Computed values

a single Mn adatom at a B step (with a triangular microfacet) of Mg(0001)
functional: transition-state theory on r2SCAN+rVV10
remark: this method missed its lab check on barriers; the prefactor is assumed, and may be tenfold off; only a scale, as the barrier is under 3 kT
rate per path of descending the step by exchange (25 °C): 6e+11 s⁻¹
rate per path of descending the step by exchange (100 °C): 6.7e+11 s⁻¹
rate per path of descending the step by exchange (250 °C): 7.6e+11 s⁻¹
rate per path of descending the step by exchange (400 °C): 8.1e+11 s⁻¹

LaCl3(10-10), top La atom (originally bonded to 8 Cl) carrying 2 Me2amd (the surface has 2 Cl fewer; Me2amd = N,N'-dimethylacetamidinate), 1.96 nm² cell
functional: r2SCAN+rVV10
Bader charge of the La atom: 2.12 e
total Bader charge of the ligands: -1.21 e
outward displacement of the La atom: 0.31 Å
length of the La atom's shortest bond to the surface: 2.89 Å
number of the La atom's remaining bonds to the surface: 6

low-cristobalite SiO2(101) (single-silanol coverage: 4.9 nm⁻²), band of the O-H stretch of hydrogen-bonded OH bonded to Si (one mode per cell) at the reacting site before the step O-Hf(OMe)3* + H2S → O-Hf(OMe)2(SH)* + MeOH (earlier: Hf(OMe)4 monomer binds at O-H and loses OMe as MeOH), 1.6 nm² cell
functional: r2SCAN+rVV10
mean length of the stretching bonds: 0.981 Å
Cartesian force constant between the bond's two atoms (along the bond): 40.6 eV/Å²
hydrogen-bond length from H to O: 1.81 Å

low-density a-InGaZnO4 (ρ = 5.24 g/cm³), 16 O atoms (those within 4 Å of the defect) at an O vacancy with one H 2.6 Å away (charge -1; as H on metal; the missing O was bonded to 2 In and 2 Zn; the metals nearest to the vacant site are In at 1.6 Å, In at 2.0 Å, Zn at 2.2 Å, Zn at 2.3 Å and Ga at 3.4 Å)
functional: DFT-r2SCAN
remark: not checked against measurements; a learned potential made the glass; metals trap two of the electrons, and in HSE06 such forms are almost never as stable as charge +1; without the cell's charged background, about 0.2 eV higher per unit of positive charge
mean initial-state O 1s binding-energy shift (relative to the same atoms without the defect): -0.11 eV

single H2 on free-standing 1L 1H-MoS2 (one molecule) with one Mo and all six of its S neighbours missing, dissociated and chemisorbed
functional: RPBE-D3(0) on r2SCAN+rVV10 geometries
remark: one such state, which may not be the lowest
net spin moment: 4 μB

TiN (Fm-3m, No. 225), Sc diffusion by exchange with a vacancy, on Ti's site, paired with a vacancy of Ti, rich limits set by the pure elements or spontaneous vacancies, ignoring other compounds
functional: RPBE on r2SCAN geometries
remark: the same calculation in r2SCAN missed its lab check; diffusion in real samples may be far faster
activation energy of diffusion with equilibrium vacancies (Ti-rich): 5.34 eV
activation energy of diffusion with equilibrium vacancies (N-rich): 3.57 eV

CH3CH2I* dissociation into C2H5* + I* on the Rh(111) surface at an acac coverage of 1.9 nm⁻², 1.57 nm² cell, acac: acetylacetonate
functional: rev-vdW-DF2
C-I distance in the transition state (breaking bond): 2.71 Å
magnitude of the transition state's imaginary frequency (rigid slab): 278 cm-1
net Bader charge on the adsorbate in the transition state: 0.09 e
zero-point correction to the forward barrier: -0.08 eV

wurtzite AlN (P63mc, No. 186), Ir-for-Al substitution (IrAl), charge +1, spin 1/2, about C1 symmetry, nucleus: N with 3 Al at 1.87 to 1.92 Å and 1 Ir at 1.97 Å, 1.97 Å from the atom with the most spin
functional: DD-PBE0 on HSE06 geometries
remark: the sign means little, as η is near 1
quadrupole coupling eQVzz/h of ¹⁴N: 1.69 MHz